We ran HSE06 hybrid DFT on interstitial H near the interface of SiO2 on the polar faces of 4H-SiC (model 3) (5.0 Å into the 4H-SiC from interface 1, the Si face, (0001), of 4H-SiC against SiO2, bonded to 1 C + 1 Si at charge +1, bonded to 4 Si at charge -1) (remark: one site in one model; a metastable level; this method missed its lab check) and found that its thermodynamic transition level ε(+1/0) relative to the 4H-SiC valence band maximum is 2.57 eV, its +1/0 charge-transition level with respect to the 4H-SiC CBM, positive below it is 0.57 eV, its +1/0 CTL referenced to the VBM of amorphous SiO2 is 5.02 eV and its trap depth below the conduction band of amorphous SiO2, +1/0 transition is 2.45 eV.